First-principles data

formula; symmetry; functional; largest local moment [Bohr magnetons]; μ_0M_s [T]; energy of the lowest non-ferromagnetic order relative to the ferromagnetic state [meV per magnetic atom]
MnScTiO5; Pnma; r2SCAN+U; 3.36; 0.00; -28